MnGaSi (space group I4/mmm, tetragonal), (001) biaxial strain, ε = +1% by PBEsol → electronic DOS in a window of about ±0.2 eV centered on the Fermi energy 0.638 states/eV per atom, strain energy E_s 2.308 meV per atom, half-trace of the in-plane stress tensor (compression negative) 2.906 GPa
SrCu2SiS4 (space group I-42m, tetragonal), (001) biaxial strain, ε = +2.4% by PBEsol (remark: without LO-TO splitting) → ω_max(Γ) 507 cm⁻¹
Sc2InN3 (space group I4/mmm, tetragonal), (001) biaxial strain, ε = +2.25% by B3LYP → calculated smallest direct gap 2.122 eV
Sn4AsBr5 (space group C2/m, monoclinic) by PBEsol → θ_D from the mean sound velocity 121.5 K
Zr3PdPt2Zn3In3 (space group Imm2, orthorhombic) by PET-OMAD-S (machine-learned potential) → polycrystalline shear wave velocity 1.622 km s⁻¹, θ_D from the mean sound velocity 210.5 K
Ir2RhP3I5Cl (space group Cm, monoclinic) by HSE06+D3(BJ) → ΔH_f -0.60 eV/atom
La3Zn2Ge (space group Cmmm) by PBEsol → D_calc 6.812 g cm⁻³, average distance from each atom to its closest neighbor 3.147 Å, a 5.207 Å, lattice constant b 15.81 Å, length of lattice vector c 3.672 Å, mean Ge-site bond distance (CN = 8) 3.166 Å
PbGe3 (space group R3m) by HISS → average volume per atom 26.5 Å³ per atom
In2TeS (space group Pmn21, orthorhombic), under uniaxial strain of +2.4% in the [001] direction, other dimensions fixed by LDA → calculated smallest direct gap 0.975 eV
Mg5S4Te (space group I-4m2) by SevenNet-0 (machine-learned potential) → lowest zone-center optical phonon frequency (negative if imaginary) 47.25 cm⁻¹
fluorite-type CoSi2, (001) biaxial strain, ε = +2% by AM05 → electronic DOS in a window of about ±0.2 eV centered on the Fermi energy 0.350 states/eV per atom, Fermi velocity averaged over the Fermi surface 7.291 10⁵ m/s, polarization-averaged intraband plasma energy 6.367 eV, ω_p (basal plane) 6.471 eV, c-axis Drude plasma frequency 6.154 eV, ⟨ρλ⟩ (orientational average) 9.320 10⁻¹⁶ Ω m² [measured: unstrained CoSi2 (Fm-3m): plasma energy = 5.8 eV (optical)]
ZrSnPtS6 (space group P3m1, trigonal), +0.75% shear deformation between [1-100] and [0001] by rVV10 (remark: without LO-TO splitting) → ω_max(Γ) 339 cm⁻¹
Zr2IrNi3 (space group R-3m, rhombohedral) by SevenNet-0 (machine-learned potential) → ΔH_f -0.53 eV/atom
BaPb2O3 (space group Immm, orthorhombic) by LDA → average volume per atom 17.9 Å³ per atom
Sc2Co3Ga (space group R-3m) by r²SCAN+SOC → average volume per atom 13.9 Å³ per atom
PdB (space group Cmcm, orthorhombic) by r2SCAN → D_calc 9.333 g cm⁻³, average distance from each atom to its closest neighbor 2.010 Å, a 3.474 Å, lattice constant b 7.673 Å, length of lattice vector c 3.130 Å, mean Pd-site bond distance (CN = 7) 2.405 Å
Ca4AsSbO (space group I4mm, tetragonal), +1.6% equibiaxial strain in (100), other strain components zero by r2SCAN → calculated smallest direct gap 1.661 eV
NiCu4 (space group I4/m) by WC → electronic DOS in a window of about ±0.4 eV centered on the Fermi energy 0.505 states/eV per atom
InScB2N4 (space group I-42m, tetragonal) by PBEsol → conduction-band effective mass 0.64 mₑ
Ti2PtNiCu2Al2 (space group P-4m2) by SevenNet-0 (machine-learned potential) → average volume per atom 13.8 Å³ per atom
B7NP6 (space group R3) by SCAN0 → calculated electronic band gap 3.23 eV
VPt5 (space group Cmmm, orthorhombic) by PBEsol → electronic DOS in a window of about ±0.2 eV centered on the Fermi energy 1.132 states/eV per atom, degree of spin polarisation around E_F 19.63 %, Hill-averaged shear modulus G_H 107.4 GPa, Young's modulus (Voigt–Reuss–Hill average) 285.7 GPa, maximum local spin moment 0.598 μ_B, Poisson's ratio from the Hill-averaged bulk and shear moduli 0.330
LiCdTeI (space group R3m, rhombohedral), lattice fixed to that of LiMgTeI by DD-RSH-CAM → calculated smallest direct gap 2.864 eV
Ba10MgCd (space group I4/mmm, tetragonal) by r2SCAN → ΔH_f -0.05 eV/atom